Calculated properties

formula, symmetry, theory, bulk modulus B [GPa]
BaGa3Al4, P4/mmm, PET-OMat-S (machine-learned potential), 54
Cs2NaRhI4Br2, C2/m, PBEsol, 8
RhVNb2, "P4/mmm, tetragonal", PBEsol, 217
GaPtSr, "P63/mmc, hexagonal", PBEsol, 68
Bi2GeSb2Te7, "P-3m1, trigonal", rVV10, 35
Al4InSb3As2, "I-4m2, tetragonal", PBEsol, 57
CaEuPdPtGe6, Amm2, PBEsol, 91
Ag4SrBa3Se6, "Cm, monoclinic", SevenNet-0 (machine-learned potential), 38
IrRuZrSi2, "I-4m2, tetragonal", PBEsol, 215
RuCu2Al3, P4/mmm, HSE06, 148
Sn2Cd2LaBa, "P-3m1, trigonal", PBEsol, 41
Ta2P3, "P-6m2, hexagonal", HSE12s, 162
RhIr2P3I5Cl, "Cm, monoclinic", rVV10, 42
BaRhGeSi2, I4mm, PET-OMat-S (machine-learned potential), 79
Ga2CuIr2CoTi2, "P-4m2, tetragonal", MACE-MPA-0 (machine-learned potential), 197
Ni5SiAs, "P4/mmm, tetragonal", SevenNet-l3i5 (machine-learned potential), 172
InAuPd2, "P4/mmm, tetragonal", PBEsol, 168
Pt2FeCr, "I-4m2, tetragonal", PBEsol, 219
CaBi2HfO6, R3, MACE-MPA-0 (machine-learned potential), 84
Lu2CsF7, "Cmmm, orthorhombic", SevenNet-0 (machine-learned potential), 70
HfRhAu2, P4/mmm, HSE06, 189
CuIrMo3Ti3, "R3, rhombohedral", PBEsol, 217
ZnMgSr, "P4/nmm, tetragonal", PBEsol, 31
In3BP3Sb, "Amm2, orthorhombic", PBEsol, 70